DFT results

Q: What does HSE06 ΔSCF on r²SCAN+rVV10 geometries give for a surface O atom (bonded to H and Ta, and to Al of the adsorbate; 0.8 Å below the adsorbate-free surface's top heavy atom) beside the adsorbed product of the step O-H* + O-AlMeCl* → (O)2AlCl* + CH4 (earlier: AlMe2Cl monomer binds at O-H and loses Me as CH4) on amorphous Ta2O5 with 4.7 OH per nm² (coverage 0.79 per nm²) (remark: its lab check passed, but had no case like this; one small patch, and a learned potential made the glass; the surface is metastable, as it has a lower form; the product may have lower forms)?
A: The O 1s BE (vs. E$_{vac}$ of the adsorbate-free surface, one-point calibration to experiment) is 537.69 eV and the oxygen 1s core-electron binding energy shift (ΔCEBE) from the same level in the substrate is 2.38 eV.

Task: estimate the LAK ΔSCF on r²SCAN geometries result for an added O atom (bonded to 5 W at 1.93 to 2.31 Å; 2.5 Å into the electrode from the electrode's outer plane) at interstitial O (2.5 Å into the electrode from the electrode's outer plane) in a stack of monoclinic HfO$_2$(010) film contacted on both sides by W(110) (remark: atoms' shifts narrowly missed their lab check; one small model of the interface).
Answer: Fermi-level-referenced O 1s binding energy (calibrated with one measured line) 532.01 eV

Q: What does HSE06 ΔSCF on r²SCAN+rVV10 geometries give for a surface O atom (bonded to 2 Zn, and to B of the adsorbate; 1.8 Å below the adsorbate-free surface's top heavy atom) beside reacted B2H6 (rearranged) on fluorinated wurtzite ZnO(10$\bar{1}$0) with 11.9 F per nm² (θ = 0.75 nm⁻²) (remark: its lab check passed, but had no case like this; the surface is metastable, as it has a lower form; other products may be lower)?
A: The O 1s BE (vs. E$_{vac}$ of the adsorbate-free surface, one-point calibration to experiment) is 537.74 eV and the oxygen 1s core-electron binding energy shift (ΔCEBE) from the same level in the substrate is 0.49 eV.

Task: estimate the HSE06 ΔSCF on r²SCAN+rVV10 geometries result for a surface O atom (bonded to H and La, and to Al of the adsorbate; 0.2 Å above the adsorbate-free surface's top heavy atom) beside the adsorbed product of the step O-H* + O-AlMe2* → (O)2AlMe* + CH4 (earlier: AlMe3 monomer binds at O-H and loses Me as CH4) on hydroxyl-covered hexagonal La$_2$O$_3$(0001) bearing 10.0 OH groups per square nanometer (θ = 0.83 nm⁻²) (remark: its lab check passed, but had no case like this; one of several forms of this termination; the surface is metastable, as it has a lower form; the product may have lower forms; a little less sure, as it converged slowly).
Answer: O 1s BE (vs. E$_{vac}$ of the adsorbate-free surface, one-point calibration to experiment) 535.33 eV

Task: estimate the PBEsol ΔSCF on r²SCAN+rVV10 geometries result for a surface O atom (bonded to 2 Zr, and to Co of the adsorbate; level with the adsorbate-free surface's top heavy atom) beside reacted dicobalt hexacarbonyl tert-butylacetylene (rearranged) on bare monoclinic ZrO2(-111) (coverage 0.75 per nm²) (remark: its lab check passed, but had no case like this; other products may be lower).
Answer: O 1s BE (vs. E$_{vac}$ of the adsorbate-free surface, one-point calibration to experiment) 534.97 eV and oxygen 1s core-electron binding energy shift (ΔCEBE) from the same level in the substrate -0.37 eV

Task: estimate the r²SCAN ΔSCF on r²SCAN+rVV10 geometries result for an O atom (in O2; bonded to O, and to Ga of the surface) of reacted O3 (split into O2 (on As and Ga) and O (on As and Ga)) on clean (110) surface of In$_{0.5}$Ga$_{0.5}$As (θ = 0.69 nm⁻²) (remark: its lab check passed, but had no case like this; the alloy is an ordered stand-in; other products may be lower; less sure, as electrons probably drifted into a level that the hole pulls down).
Answer: O 1s BE (vs. E$_{vac}$ of the adsorbate-free surface, one-point calibration to experiment) 535.95 eV

Q: What does r²SCAN ΔSCF on r²SCAN+rVV10 geometries give for a surface O atom (bonded to Si, and to Mo of the adsorbate; 0.4 Å below the adsorbate-free surface's top heavy atom) beside the adsorbed product of the step O-H* + O-MoCl4* → (O)2MoCl3* + HCl (earlier: MoCl5 binds at O-H and loses Cl as HCl) on amorphous SiO$_2$ bearing 4.1 OH groups per square nanometer (θ = 0.69 nm⁻²) (remark: its lab check passed, but had no case like this; one small patch, and a learned potential made the glass; the surface is metastable, as it has a lower form; the product may have lower forms)?
A: The O 1s BE (vs. E$_{vac}$ of the adsorbate-free surface, one-point calibration to experiment) is 537.99 eV, the oxygen 1s core-electron binding energy shift (ΔCEBE) from the same level in the substrate is -0.22 eV, the initial-state contribution to the O 1s core-level shift relative to the substrate peak is 0.80 eV and the final-state (screening) contribution to the O 1s binding energy shift from the substrate line is -1.02 eV.

Task: estimate the PBEsol ΔSCF on r²SCAN+rVV10 geometries result for an O atom (bonded to 3 Al of the surface) of reacted RuO4 (split into O3Ru (on Al) and O (on Al)) on bare Al(111) slab (θ = 0.91 nm⁻²) (remark: its lab check passed, but had no case like this; other products may be lower).
Answer: O 1s core-level binding energy relative to E$_F$ (calibrated against one experimental peak) 531.23 eV